Simulation summary

1. dried amorphous SiO2 surface with strained, exposed Si and a free OH density of 1.4 nm⁻², surface O atom (bonded to Si, and to C of the adsorbate; 1.2 Å below the adsorbate-free surface's top heavy atom) beside reacted benzaldehyde (inserted into a surface Si-O bond), coverage 0.69 per nm²: HSE06 ΔSCF on r2SCAN+rVV10 geometries (remark: its lab check passed, but had no case like this; one small patch, and a learned potential made the glass; the surface is metastable, as it has a lower form; other products may be lower) O 1s core-electron binding energy (CEBE) from the adsorbate-free substrate's vacuum level on a scale anchored to one measured line 537.78 eV, O 1s BE shift from the substrate signal -0.38 eV